Computed values

Calculations on AgMn(IO3)3 (P-1, no. 2) with r2SCAN+rVV10 shifted to the HSE06 gap yield a refractive index at long wavelengths of 2.09, an electronic permittivity of 4.36, a refractive index at 589 nm of 2.16, a birefringence at long wavelengths of 0.099, a birefringence at 589 nm of 0.102 and a Abbe number of 19. Calculations on Na2Pb3S4 (C2/m, no. 12) with r2SCAN+rVV10 shifted to the HSE06 gap yield a refractive index at long wavelengths of 2.71, an electronic permittivity of 7.36, a refractive index at 589 nm of 3.14, a birefringence at long wavelengths of 0.257, a birefringence at 589 nm of 0.351 and an onset of direct absorption at 1 per μm of 2.18 eV. Calculations on TlLuS2 (R-3m, no. 166) with r2SCAN shifted to the HSE06 gap yield a refractive index at long wavelengths of 2.60, an electronic permittivity of 6.75, a refractive index at 589 nm of 2.78, a birefringence at long wavelengths of 0.097, a birefringence at 589 nm of 0.122 and an onset of direct absorption at 1 per μm of 3.26 eV. Calculations on NaAgP2O6 (C2/c, no. 15) with r2SCAN shifted to the HSE06 gap yield a refractive index at long wavelengths of 1.65, an electronic permittivity of 2.72, a refractive index at 589 nm of 1.66, a birefringence at long wavelengths of 0.035, a birefringence at 589 nm of 0.038 and a Abbe number of 66. With r2SCAN+U shifted to the HSE06 gap, we obtain for MnTaNbO6 (P42nm, no. 102) a refractive index at long wavelengths of 2.31, an electronic permittivity of 5.32, a refractive index at 589 nm of 2.44, a birefringence at long wavelengths of 0.018, a birefringence at 589 nm of 0.020 and a Abbe number of 11. Calculations on Na2MnZr2Se6 (C2/m, no. 12) with r2SCAN+rVV10 shifted to the HSE06 gap yield a refractive index at long wavelengths of 2.75, an electronic permittivity of 7.59, a refractive index at 589 nm of 3.55, a birefringence at long wavelengths of 0.422, a birefringence at 589 nm of 1.279 and an onset of direct absorption at 1 per μm of 1.82 eV. With r2SCAN+rVV10 shifted to the HSE06 gap, we obtain for AcTeCl (Pnma, no. 62) a refractive index at long wavelengths of 2.50, an electronic permittivity of 6.25, a refractive index at 589 nm of 2.67, a birefringence at long wavelengths of 0.088, a birefringence at 589 nm of 0.130 and an onset of direct absorption at 1 per μm of 2.70 eV. With r2SCAN+U shifted to the HSE06 gap, we obtain for BaCoV2O8 (P-3, no. 147) a refractive index at long wavelengths of 2.26, an electronic permittivity of 5.09, a refractive index at 589 nm of 2.42, a birefringence at long wavelengths of 0.035, a birefringence at 589 nm of 0.061 and a Abbe number of 7.6.